DFT results

Compound & Space group & Functional & Remark & Shortest distance from Au to its first shell of neighbours [Å] & Longest distance from Au to its first shell of neighbours [Å] \\
\hline
AuCuRb2Cl2Br4 & I4/mmm & HSE06 & doubtful: two programs disagree under PBEsol & 2.460 & 2.460 \\
AuHgNi10 & C2/m & PBEsol & - & 2.553 & 2.602 \\